{"compound": "cristobalite-type germanium oxide", "space_group": "No. 92", "observed": "a = 4.99, c = 7.06 Å (α-cristobalite type); GeO2 (α): density 6.239 g/cm³", "method": "PBEsol", "a-axis length [Å]": 4.981, "lattice parameter c [Å]": 7.185, "density [g/cm^3]": 3.899}
{"compound": "ZrPtGe", "space_group": "P42/mmc", "method": "PBEsol", "energy relative to the F-43m ordering [meV/atom]": 414.3}
{"compound": "hcp elemental cadmium", "system": "at 2 GPa", "observed": "Cd (P63/mmc) at ambient pressure: density 8.69 g/cm³ (273 K, rolled); Cd (hexagonal close-packed, P63/mmc) at ambient pressure: a = 2.979, c = 5.617 Å", "method": "PBEsol", "a-axis length [Å]": 2.951, "lattice parameter c [Å]": 5.369, "density [g/cm^3]": 9.220, "average distance from each atom to its closest neighbor [Å]": 2.951, "shortest Cd nearest-neighbour distance [Å]": 2.951, "maximum first-shell Cd–neighbour separation r_max [Å]": 3.179}
{"compound": "La2MnAlO6", "space_group": "No. 123", "method": "PET-OMat-S (machine-learned potential)", "VRH shear modulus G [GPa]": 82.17, "E_VRH [GPa]": 211.1, "elastic tensor component C11 [GPa]": 289.2, "elastic tensor component C12 [GPa]": 111.8, "elastic tensor component C13 [GPa]": 130.5, "elastic tensor component C33 [GPa]": 180.8}
{"compound": "chalcostibite copper antimony disulphide", "space_group": "No. 62", "system": "-0.8% biaxial strain in the (001) plane", "method": "PBE", "harmonic average of the effective mass of holes over crystal directions [mₑ]": 2.145, "total energy per atom referenced to zero strain [meV/atom]": 0.856, "average in-plane stress (σ_xx + σ_yy)/2 (tensile > 0) [GPa]": -0.740}
{"compound": "NaAgNb2O6", "space_group": "R3", "method": "LDA", "average volume per atom [Å³/atom]": 11.6}
{"compound": "Zn3InPAs2", "space_group": "No. 187", "method": "PBEsol", "enthalpy of formation [eV atom⁻¹]": -0.03}
{"compound": "Chevrel-phase LiMo6Se8", "method": "PBEsol", "a-axis length [Å]": 9.508, "lattice parameter c [Å]": 11.31, "density [g/cm^3]": 6.833, "average distance from each atom to its closest neighbor [Å]": 2.523, "shortest Li nearest-neighbour distance [Å]": 2.512, "maximum first-shell Li–neighbour separation r_max [Å]": 2.512}